Simulation summary

Ga3V5(100) surface [I-4m2, No. 119], 9.1 Å thick layer
functional: HSE06 hybrid DFT
workfunction: 4.5 eV

Cu2NiCo [P2/m, No. 10]
functional: DFT (PBEsol)
ΔH_f: 0.1 eV/atom

Al5InP3As3 [P3m1, No. 156], Sn_Al defect (site 4 of 5), doped with 6.67% tin
functional: r2SCAN meta-GGA
DOS within ~0.4 eV of E_F: 0.207 states/eV per atom

In2PSb [P-1, No. 2], Te_P defect (6-fold site), substitution level 1/9
functional: HSE06 hybrid DFT
substitution energy E_sub: -0.5 eV

NbHf3C4 [Cmmm, No. 65], Si_C defect (next to 4 Hf and 2 Nb), substitution level 1/16
functional: MS0
remark: doubtful: it includes the strain energy of another functional's geometry
substitution energy E_sub: 3.3 eV

TiHf3S5Se3, V_Se^{×} defect (site 1 of 3) in a sheet, supercell size: 36 atoms
functional: HSE06 hybrid DFT
largest atomic spin magnetic moment: 0.709 μB

Ti3HfC2N2 [R-3m, No. 166], O_i^{×} defect, supercell size: 32 atoms
functional: r2SCAN meta-GGA
maximum host-atom displacement Δr_max: 0.329 Å

Ga4InBAs6 [P-4m2, No. 115], V_As^{×} defect (next to 4 Ga), 24-atom cell, μ_i = μ_i(pure element)
functional: HSE06 hybrid DFT
remark: doubtful: it includes the strain energy of another functional's geometry
formation energy: 3.4 eV

tetragonal spinel V2ZnO4
functional: PBEsol+DMFT
largest lasting magnetic moment of any d shell in the paramagnetic regime: 1.870 μB
largest equal-time local magnetic moment of any d shell: 2.127 μB

bismuth orthoborate(001) surface [P2_1/c, No. 14], 7.9 Å thick layer
functional: sX-LDA
conduction band minimum below the vacuum level: 2.4 eV

gamma-germanium(IV) nitride, Be_Ge defect (6-fold site), substitution level 1/12
functional: r2SCAN+rVV10
remark: doubtful: it includes the strain energy of another functional's geometry
substitution energy E_sub: 1.1 eV

Nd2O2S [P-3m1], (10-11) surface, 6.0 Å film
functional: DFT (PBEsol)
largest atomic spin magnetic moment: 2.850 μB

In7GaAs6Sb2 [Pm], neutral O interstitial, 32-atom cell, from the pure elements
functional: DFT (PBEsol)
formation energy: -1.2 eV

Si2Te3 [P-31m]
functional: LAK
calculated band gap E_g: 0.0 eV
expt.: Si2Te3 (P-31c): band gap = 2.2 eV

V5Se2S2 [C2/m, No. 12], Vac_V^{×} defect (next to 2 S, 2 Se and 8 V), 27-atom cell, μ_i = μ_i(pure element)
functional: r2SCAN meta-GGA
formation energy: 1.7 eV

AuAsS4 [P-1, No. 2], V_Au^{×} defect (site 1 of 2), 36-atom cell, μ_i = μ_i(pure element)
functional: r2SCAN+D3(BJ)
formation energy: 1.3 eV

TiPdGe [F-43m], neutral Pd vacancy, 48-atom cell
functional: r2SCAN meta-GGA
mean radial displacement of the defect's first coordination shell (positive outward): -0.165 Å
maximum host-atom displacement Δr_max: 0.246 Å

Mn2Rh6B [Fm-3m], (111) surface, 4.5 Å film
functional: r2SCAN meta-GGA
calculated band gap E_g: 0.0 eV

IrAgCs2Cl6 [Fm-3m, No. 225]
functional: r2SCAN+SOC
remark: doubtful: it includes the strain energy of another functional's geometry
ΔH_f: -1.4 eV/atom

SnCoSc2O6 [R3, No. 146], V_O^{×} defect (site 2 of 2), supercell size: 40 atoms
functional: r2SCAN meta-GGA
mean radial displacement of the defect's first coordination shell (positive outward): 0.038 Å
maximum host-atom displacement Δr_max: 0.235 Å

Mg2PN3 [Cmc21], In substituting for P, 1 in 8
functional: mBEEF
M_tot per cell: 1.999 μB
largest atomic spin magnetic moment: 0.451 μB

Ni12Zr2Si7 [P-3, No. 147], Ge_Si defect (6-fold site), substitution level 1/14
functional: r2SCAN meta-GGA
substitution energy E_sub: 0.4 eV

CaPS3 [R-3, No. 148], 2D sheet, 4-layer stack
functional: HISS
conduction band minimum below the vacuum level: 3.5 eV

InZn2La [Pmma, No. 51], Cd_In defect, substitution level 1/8
functional: HSE06 hybrid DFT
DOS within ~0.4 eV of E_F: 0.340 states/eV per atom

Rh9MoTa2 [P4/mmm, No. 123], Mo_Ta^{×} defect, 48-atom cell, μ_i = μ_i(pure element)
functional: HSE06 hybrid DFT
remark: doubtful: it includes the strain energy of another functional's geometry
formation energy: 2.3 eV

Al8Cu2Ni2W3Ru [Fmmm, No. 69]
functional: PET-OMat-S (machine-learned potential)
Debye temperature Θ_D from the average sound velocity: 373.1 K

CdCsN3O6 [R3, No. 146], S_N defect, doped with 16.7% sulfur
functional: HLE16
calculated largest gap near E_F: 1.453 eV
calculated energy of the lowest unoccupied state relative to the highest occupied state: 1.453 eV

Ga6AgBa [P4/mmm, No. 123], N_i^{×} defect, supercell size: 32 atoms
functional: DFT-LDA
remark: doubtful: the average over energy may be far from the value at the Fermi level itself, and can even change the other way
DOS within ~0.4 eV of E_F: 0.282 states/eV per atom

NbTi2C, (100)-oriented film, thickness ≈ 10 Å, indices referred to the ordered cell, Al substituted for the outermost Ti
functional: HSE06 hybrid DFT
workfunction: 4.4 eV

MnV2Br6 [C2/m, No. 12]
functional: SOGGA
remark: not the ground state
net magnetization: 1.2 Bohr magnetons per atom

Ga3InN2As2 [R3m, No. 160]
functional: HSE12s+SOC
calculated band gap E_g: 0.0 eV

X2-scandium oxyorthosilicate, He_i^{×} defect, 32-atom cell, μ_i = μ_i(pure element)
functional: DFT (PBEsol)
formation energy: 0.7 eV